DFT results

Crystal & Space group & System & Theory & E_vac − E_VBM [eV] \\
\hline
monoclinic FrCdI3(0 0 1) surface & C2/m, No. 12 & 6.1 Å thick & HSE06 & 6.77 \\
hexagonal BaCdOPo(11-20) surface & P63mc, No. 186 & 4.5 Å thick & r2SCAN+D4 & 4.73 \\
Sn2BiSbTe5 & Cm & (010) surface, 6.2 Å film & rSCAN & 4.68 \\
SrAc2S2H4 & I4/mmm & (100) surface, 6.2 Å film & HSEsol & 4.08 \\
rhombohedral CdAlSbSe(11-20) surface & R3m, No. 160 & 19.5 Å thick & mBEEF & 5.54 \\
trigonal InGa3Al2N6(10-10) surface & P31m, No. 157 & 4.8 Å thick & r2SCAN & 5.84 \\
Ba2HfSe4 & I4/mmm & (100) surface, 12.8 Å film & LDA & 4.65 \\
tetragonal K2CdGeSe4(1 0 0) surface & I-42m, No. 121 & 11.9 Å thick & WC & 5.56 \\
As2O3 & C2 & sheet, 4 layers & BEEF-vdW & 6.14 \\
Y2Ge3N4O3 & P-421m & (100) surface, 7.8 Å film & HSEsol & 5.28 \\
Sr3BeN2O & P4/mmm & (110) surface, 7.9 Å film & PBEsol & 2.86 \\
CaH2PbO2Br2 & Cm & (010) surface, 7.8 Å film & HSE06 & 6.59 \\
orthorhombic Sc2InN3(0 0 1) surface & Pmmn, No. 59 & 9.6 Å thick & r2SCAN+D3(BJ)+SOC & 4.54 \\
Al5P4Sb & Cm & (010) surface, 4.0 Å film & EV93 & 5.49 \\
trigonal In2Ga2P3As(11-20) surface & P3m1, No. 156 & 8.0 Å thick & r2SCAN & 5.52 \\
monoclinic Cu2HfSe2Te(1 1 0) surface & C2/m, No. 12 & 7.7 Å thick & r2SCAN+rVV10 & 5.46 \\